| Crystal | System | Functional | Remark | Result |
|---|---|---|---|---|
| amorphous InGaZnO4 capped with amorphous Al2O3 | Ga atom (bonded to 5 O at 1.87 to 2.10 Å; 1.1 Å into the amorphous InGaZnO4 from the interface) in a stack | PBEsol ΔSCF on HSE06 geometries | atoms' shifts narrowly missed their lab check; one small model of the interface | Ga 2p chemical shift from the average binding energy in the bulk-like region of the amorphous InGaZnO4 0.25 eV; Ga 2p binding-energy shift in the initial-state approximation, referenced to the mean line inside the amorphous InGaZnO4 layer 0.12 eV; final-state (relaxation) component of the Ga 2p chemical shift referenced to the mean peak position inside the amorphous InGaZnO4 0.13 eV |
| amorphous InGaZnO4 | metal atom (of those within 4 Å) whose 1s level changes most at interstitial H (charge +1) | HSE06 ΔSCF on r2SCAN geometries | not checked against measurements; a learned potential made the glass; without the cell's charged background, about 0.2 eV higher per unit of positive charge; some sites include a lasting rearrangement of the glass | avg. ΔBE(Ga 2p) (25 Ga sites, vs. mean Ga BE of the defect-free film) 0.31 eV; lowest Ga 2p chemical shift from the mean gallium binding energy in the defect-free film (25 sites where the atom is gallium) -0.16 eV; XPS binding-energy shift of Ga 2p from the gallium average in the defect-free film (highest value among 25 sites where the probed atom is Ga) 0.69 eV; Ga 2p BE shift vs. the defect-free film's Ga mean (average of the 17 sites with 4 O as bonded neighbors) 0.36 eV; Ga 2p BE shift vs. the defect-free film's Ga mean (average of the 8 sites with 5 O as bonded neighbors) 0.21 eV; avg. ΔBE(In 3d) (11 In sites, vs. mean In BE of the defect-free film) 0.21 eV |